Calculations on a freestanding (110)-oriented cubic fluorite CeO2 (Fm-3m) film 8 cation layers thick (surface loading of 2 H2O for every 42 Å² of each face) with one-shot HSE06 on r2SCAN+rVV10 orbitals and geometries (remark: not checked against measurements) yield an energy relative to the bulk cubic (fluorite, Fm-3m) phase and free H2O at 0 K of 121.9 meV per cation.